First-principles data

hybrid DFT (HSE06) gives CaCoGeSi₂ [No. 107] a calculated Eg of 0.00 eV.
PBEsol+SOC predicts that WPt2 [Immm] (+1% biaxial strain in the (001) plane) has a DOS within ~0.2 eV of EF of 0.570 states/eV per atom and an average band velocity magnitude at EF of 5.189 10⁵ m/s.
DFT (PBEsol) gives NbRuMo₄ [No. 156] a DOS within ~0.2 eV of EF of 0.781 states/eV per atom, a Voigt–Reuss–Hill shear modulus of 110.4 GPa, a VRH Young's modulus of 291.2 GPa, an elastic stiffness constant C11 of 412.9 GPa, an elastic stiffness constant C12 of 199.2 GPa and an elastic stiffness constant C13 of 200.4 GPa.
hybrid DFT (HSE06) predicts that Tl₂ZrF₆ [No. 164] (under 7.5 GPa pressure) has a calculated Eg of 5.66 eV.
optB88-vdW gives α-SnSe [No. 62] (remark: doubtful: the k-points may have missed a band edge, or a crossing of bands) a calculated direct band gap of 0.872 eV. In experiments on SnSe (Pnma), the smallest direct gap is 1.3 eV (bulk).
r2SCAN+rVV10 gives ordered AlTe₀.₅Se₀.₅ [No. 5] (remark: doubtful: it includes the strain energy of another functional's geometry) a formation energy per atom of -0.32 eV atom⁻¹.
DFT (PBEsol) gives ZrTiWSi₆ [No. 3] a softest optical mode frequency at q = 0 (negative if unstable) of 115.2 cm-1, an e-ph coupling constant of 0.230 and an electronic MFP λe (T = 300 K) of 14.81 nm.
PBEsol+D3(BJ) predicts that SrCuP [No. 216] has a formation energy per atom of -0.37 eV atom⁻¹.
hybrid DFT (HSE06) predicts that BaAsO₃ [No. 160] (remark: doubtful: two programs disagree under PBEsol) has a calculated Eg of 2.94 eV.
PET-OMat-S (machine-learned potential) predicts that Ba₃Bi₂ [No. 148] has a B0 of 22 GPa.
MACE-MPA-0 (machine-learned potential) predicts that MgGa2Se2Te2 [C2] has a B0 of 32 GPa.
PET-MAD-S 1.6+D3(BJ) (machine-learned potential) gives ScIn2AlN4 [R3m] a mean atomic volume of 11.0 Å^3/atom.
DFT-LDA gives Rb₂NaAgTiSe₄ [No. 21] a mean atomic volume of 28.5 Å^3/atom.
hybrid DFT (HSE06) predicts that YVO₄ [No. 63] has a calculated Eg of 4.85 eV. Experimentally, YVO4 (I41/amd) has a band gap of 3.5 eV.
DFT (PBEsol) predicts that Mg₄Rh₄PbSi₃ [No. 107] has a softest optical mode frequency at q = 0 (negative if unstable) of 64.18 cm-1.
DFT-LDA gives Ga₂S₅ [No. 12] a mean atomic volume of 19.9 Å^3/atom.